DFT results

Q: What does r²SCAN give for lithium at the Σ9 (114)[1$\bar{1}$0] symmetric tilt grain boundary in bcc molybdenum (1 solute atom per 0.84 nm²) (remark: this method missed its lab check)?
A: The segregation energy from a substitutional site in bulk Mo (negative if bound) (most stable site) is -0.72 eV.